* SrCa2ZnN in Pmmm: HSE06 density of states within about 0.4 eV of the Fermi level 0.534 states/eV per atom